First-principles data

compound & case & method & remark & NQCC C_Q for Ga-71 [MHz] \\
\hline
low-density a-InGaZnO4 (ρ = 4.75 g/cm³) & Ga atom (bonded to 5 O; 3.46 Å from the defect) at an O vacancy holding one H (charge -1; as H on metal; the missing O was bonded to 1 Ga and 3 Zn; nearest metals Ga at 1.7 Å, Zn at 1.8 Å, Zn at 2.1 Å, Ga at 3.7 Å and In at 3.7 Å) & LAK on r²SCAN geometries & such values missed their lab check; a learned potential made the glass; it may ionize in a larger cell; metals trap two of the electrons, and in HSE06 such forms are almost never as stable as charge +1 & -9.6 \\